CuAu-type In0.5Ga0.5As, Cr_{i} diffusion, an ordered alloy, path: the lowest for long-range travel within one plane, charge +1 | r2SCAN meta-GGA (remark: a rival form or path lies close; not checked against measurements) | migration energy Em at ΔV/V0 = -1.5% (hydrostatic) 0.404 eV | migration energy Em at ΔV/V0 = +1.5% (hydrostatic) 0.343 eV | migration energy at -2% biaxial strain in the (001) plane 0.425 eV | migration energy at +2% biaxial strain in the (001) plane 0.325 eV | lowest migration barrier over all orientations with uniaxial stress along tetragonal [100] giving -1% strain 0.380 eV | lowest migration barrier over all orientations with uniaxial stress along tetragonal [100] giving +1% strain 0.353 eV
Nb(CH3O)5(ads) → Nb(CH3O)4(ads) + CH3O(ads) on NbSi2(10-12) with Si termination | optB88-vdW//rev-vdW-DF2 (remark: the same calculation in rev-vdW-DF2 missed its lab check; the saddle has no imaginary mode on a rigid slab) | activation energy from the adsorbed reactant 0.11 eV | apparent activation energy relative to the gas-phase reactant -2.38 eV
Au [Fm-3m], silver–vacancy pair moving on the gold sublattice, path: the lowest for long-range travel | RPBE | migration energy barrier 0.48 eV
polar orthorhombic (Pca21) Hf0.5Zr0.5O2 with Y on 12.5% of the cation sites and compensating vacancies on 3.12% of the O sites, (001) film at +2% biaxial strain, one quasi-random Hf14Zr14Y4O62 cell | r²SCAN+rVV10 | average QTAIM atomic charge of Y 2.25 e | average QTAIM atomic charge of Hf 2.72 e | average QTAIM atomic charge of Zr 2.68 e | average QTAIM atomic charge of O -1.37 e
monoclinic HfO2 [P21/c], vacancy of Hf next to interstitial H, in its lowest form at each charge | HSEsol (remark: not checked against measurements) | relaxation volume for q = -3, EF at the VBM 10.0 Å^3 | relaxation volume in charge state -3 with the Fermi level at the conduction band minimum 4.5 Å^3 | biaxial strain coefficient of the formation energy ((001) plane, tensile strain positive) in charge state -3, Fermi energy at the valence-band maximum -134 meV/% | strain derivative of the defect formation energy under uniaxial tension along [100], charge state -3, Fermi level at the VBM -179 meV/%
BaTiO3 (perovskite), (111)-oriented film under -2% biaxial strain, space group R3m, pseudocubic setting with a ≤ b ≤ c | r²SCAN+rVV10 (remark: this method missed its lab check; the cell is polar, so this may be a frozen ferroelectric's response; r2SCAN+rVV10 missed a lab check of how strain shifts anatase's soft mode) | soft-mode frequency along the a axis 192 cm^-1 | ω_soft (E ∥ b) 192 cm^-1 | wavenumber of the soft transverse optical phonon polarised along c 192 cm^-1 | soft-mode fraction of the ionic dielectric constant along a 0.15 | relative contribution of the soft mode to the lattice dielectric constant along b 0.15 | ratio of the soft-mode dielectric strength to the ionic permittivity along c 0.61
zinc-blende BP [F-43m], substitutional arsenic impurity at the boron site (As_{B}), 1E20 defects/cc, defect charge +2, free-carrier scattering off | HSE06 (partly with r²SCAN force constants) + T-matrix and Boltzmann transport (remark: the same calculation in r2SCAN missed its lab check on dopants that give free carriers; from a small supercell, whose images affect the defect strongly) | phonon thermal conductivity at 300 K with the defect's mass mismatch but unchanged force constants 183 W m-1 K-1 | LTC at 300 K with the defect modelled solely by changes in interatomic force constants 377 W m-1 K-1
clean W(110), reaction TaCl5 → TaCl4* + Cl* at a full inhibitor layer of aniline (bound by aniline → C6H6N* + ½ H2; 2.0 per nm²), supercell area 1.48 nm², p_gas = 10 Pa | transition-state theory on rev-vdW-DF2//r²SCAN+rVV10 (remark: not checked against measurements; the inhibitors move aside, over an unknown barrier; with estimated vibrations) | log10(net TOF / s⁻¹) at 250 °C, without competing reactions 4.1 | log10(net TOF / s⁻¹) at 400 °C, without competing reactions 4.0 | log10(net TOF / s⁻¹) at 550 °C, without competing reactions 4.0